{"compound": "tetragonal YTi2Nb", "space_group": "P4/mmm", "method": "r2SCAN", "ρλ along the worst axis [×10⁻¹⁶ Ω m²]": 14.6}
{"compound": "triclinic C10H16O4", "space_group": "P-1", "method": "r²SCAN+rVV10", "C24 [GPa]": 2.9, "C25 [GPa]": -0.5, "C26 [GPa]": 0.3, "C34 [GPa]": 3.2, "C35 [GPa]": -1.4, "C36 [GPa]": -0.8}
{"compound": "tetragonal Cu4Zn3Al", "space_group": "I4/mmm", "method": "r2SCAN", "bare intraband plasma frequency ħω_p [eV]": 8.81, "minimum principal-axis bare plasma energy ħω_p,min [eV]": 8.58, "energy of the lowest plasmon mode [eV]": 14.23, "Q_LSP (−ε′/ε″) at 633 nm": 1.4, "solar absorptance αs (opaque) [%]": 23, "VLT (10 nm film) [%]": 40}
{"compound": "hexagonal barium fluoride phosphate (Ba5(PO4)3F)", "space_group": "P6_3/m", "method": "r2SCAN", "me* [m0]": 0.53}
{"compound": "monoclinic Zr2TeSe2", "space_group": "C2/c", "method": "r2SCAN", "small-sphere absorption in water over the 400–700 nm range [μm²/μm³]": 14, "small-sphere absorption in water over the 700–1350 nm range [μm²/μm³]": 12}
{"compound": "monoclinic Na3MnTi2Te6", "space_group": "C2/m", "method": "r²SCAN+rVV10 shifted to the HSE06 gap", "refractive index at 589 nm for light polarized at 38° to a": 3.05, "nb(589 nm)": 3.06, "principal index of refraction at λ = 589 nm with vibration direction 20° from c": 3.17}
{"compound": "monoclinic PbCd2Br6", "space_group": "C2/m", "method": "r²SCAN+rVV10", "dNN(Cd–Br) [Å]": 2.77, "dNN(Pb–Br) [Å]": 3.01}
{"compound": "tetragonal HfTiMnIn", "space_group": "P4mm", "method": "r2SCAN", "real part of the dielectric function at 633 nm": 5.0, "ε2 at 633 nm": 21}